{"formula": "single Sn adatom on the bare wurtzite ZnO(10-10) surface", "xc": "r²SCAN+rVV10", "remark": "this method missed its lab check on metal adatoms; one such structure, met by chance", "adsorption energy referenced to the free atom, for the incorporated or reconstructed state [eV]": -3.000}
{"formula": "single Mo adatom on bare C54-TiSi2(001)", "xc": "r²SCAN+rVV10", "remark": "this method missed its lab check on metal adatoms; the thin slab distorts; the surface is metastable, as it has a lower form; one such structure, met by chance", "adsorption energy referenced to the free atom, for the incorporated or reconstructed state [eV]": -6.964}
{"formula": "a single Ta adatom on bare NiSi(010), in the setting Pnma, whose b is the shortest axis", "xc": "r²SCAN+rVV10", "remark": "this method missed its lab check on metal adatoms; a lower site may have been missed; probably depends on the cell's size; the thin slab distorts; the surface is metastable, as it has a lower form; one such structure, met by chance", "adsorption energy referenced to the free atom, for the incorporated or reconstructed state [eV]": -7.894}
{"formula": "isolated Ni adatom on Ti(0001) under 1.5% biaxial tensile strain", "xc": "PBEsol", "remark": "the same calculation in r2SCAN+rVV10 missed its lab check on metal adatoms; one such structure, met by chance", "adsorption energy referenced to the free atom, for the incorporated or reconstructed state [eV]": -5.719}
{"formula": "single Al adatom at an W-substituted A-type step of Al(111), with every second edge atom replaced by W", "xc": "PBEsol", "remark": "the same calculation in r2SCAN+rVV10 missed its lab check on metal adatoms; probably depends on the cell's size; the added element's arrangement is assumed; one such structure, met by chance", "adsorption energy referenced to the free atom, for the incorporated or reconstructed state [eV]": -4.245}
{"formula": "single tantalum adatom at the B-type step edge, with its triangular microfacet, on rhodium (111)", "xc": "PBEsol", "remark": "the same calculation in r2SCAN+rVV10 missed its lab check on metal adatoms; one such structure, met by chance", "adsorption energy referenced to the free atom, for the incorporated or reconstructed state [eV]": -9.979}
{"formula": "single nickel adatom at the B-type step edge, with its triangular microfacet, on zirconium (0001)", "xc": "PBEsol", "remark": "the same calculation in r2SCAN+rVV10 missed its lab check on metal adatoms; one such structure, met by chance", "adsorption energy referenced to the free atom, for the incorporated or reconstructed state [eV]": -6.076}